First-principles data

Crystal, Space group, Case, Theory, Remark, Result
dissociation of adsorbed SiCl2F into adsorbed SiClF and Cl on Mo/Si-terminated tetragonal MoSi2(110), -, -, harmonic transition-state theory on rev-vdW-DF2, this method missed its lab check on barriers, decadic logarithm of the forward rate coefficient in s⁻¹ at 200 °C 12.5; decadic logarithm of the forward rate coefficient in s⁻¹ at 300 °C 12.6; decadic logarithm of the forward rate coefficient in s⁻¹ at 400 °C 12.7; log10 of the backward rate constant in site⁻¹ s⁻¹ at 300 °C and unit coverages 11.5
"amorphous Si40O70 (SiOₓ, x = 1.75)", -, "reaction Si-O + HCl → Si-Cl + H-O of one molecule with one Si-O bond, on average for 3 bonds taken as representative", rev-vdW-DF2 on r²SCAN+rVV10 geometries, the same calculation in r2SCAN+rVV10 missed its lab check on reaction energies; the glass is a bond-switching model, energy of the product minus that of the free molecule plus the empty glass 1.04 eV
GaAl7N8, Cm, "interstitial Mn, an ordered alloy", DFT-r2SCAN, a lower state may be missing, "number of singly occupied orbitals in the +4 charge state 3; number of singly occupied orbitals in the +3 charge state 2; number of singly occupied orbitals in the +1 charge state 0.0; number of singly occupied orbitals in the 0 charge state 3; number of singly occupied orbitals in the -2 charge state 3; m_loc(Mn), q = +4, PAW-sphere projection 2.68 Bohr magnetons"
hafnium boride (HfB2), P6/mmm, "N at a vacancy trap on the Hf sublattice, N coordinated by 2 B, vacancy formation energy included, N from NH3 releasing H2, removed Hf referenced to elemental Hf", DFT-r2SCAN, not checked against measurements, energy of solution ΔE_sol (ZPE not included) 8.34 eV; zero-point-corrected energy of solution ΔE_sol 7.92 eV